[SCAN] O4SnTi(010) surface [Cmmm, #65], 10.1 Å thin film: ionisation energy = 7.50 eV